{"compound": "5 µm of 2H-AlGaN2, doped to 1.2e16 cm⁻³", "method": "Golden-rule ionisation rates on PBE orbitals with energies corrected to HSE06", "hole impact ionization threshold energy [eV]": 5.57}